transition-state theory on rev-vdW-DF2//r2SCAN+rVV10 run on a-SiO2 with an OH site density of 4.1 sites/nm², methanesulfonic acid adsorbed, 1.45 nm² supercell, gas pressure 10 Pa (remark: not checked against measurements; one patch of a glass that a learned potential made; the slab has a lower form) finished: log10(equilibrium coverage) of the molecularly adsorbed species at 250 °C, as a fraction of sites and with reactions neglected = -3.5
PBEsol (partly with r2SCAN force constants) + T-matrix and Boltzmann transport run on GaInZnO4 (space group R3m, #160), As replacing Ga, ordered supercell, charge state 0, 1E+20 defects/cc, isotropic average (remark: the same calculation in r2SCAN missed its lab check; the real, disordered material conducts heat much less well; probably a little high, from the phonon mesh) finished: lattice thermal conductivity suppression (1 − κL/κL,0) at 300 K = 26 %, increase in inverse thermal conductivity at 300 K = 15 m K/kW
r2SCAN on HSE06 geometries run on Si, substitutional Ga dopant paired with a substitutional B dopant, charge -1, spin 1/2, about C3v symmetry, nucleus: Si with 1 B at 2.05 Å and 3 Si at 2.39 to 2.40 Å, 2.05 Å from the atom with the most spin, mean of 3 alike (remark: probably depends on the cell's size) finished: atomic spin population (Voronoi partitioning) = 0.011 electrons
rev-vdW-DF2 run on Al(hfac)(CH3)2 adsorbed on Ru(0001), hfac: hexafluoroacetylacetonate (remark: some starts fell apart, so it may be short-lived) finished: longest intra-adsorbate O-C bond length = 1.43 Å, d_max(C-C) within the adsorbate = 1.53 Å, longest intra-adsorbate C-F bond length = 1.38 Å
rev-vdW-DF2 run on one P atom replacing one Al atom 5.3 Å under the Al-terminated (110) face of Al3Ta (remark: this method missed its lab check on pure metals) finished: substitution energy E_sub with PH3 gas minus 3/2 H2 as the P reservoir and solid Al as the Al reservoir = 0.35 eV
HSE06 hybrid DFT run on baddeleyite-type HfO2, Ru interstitial, spin-polarized, total moment 0 μB at charge state 0 and 1 μB at charge state -1, not the lowest-energy structure but a metastable one at charge state -1 (remark: one charge is never the lowest (negative U); from an extrapolated curve; such values missed their lab check) finished: Franck–Condon shift dFC in charge state -1, from the geometry of charge state 0 = 0.52 eV, Huang–Rhys factor in charge state -1, starting from the geometry of charge state 0 = 14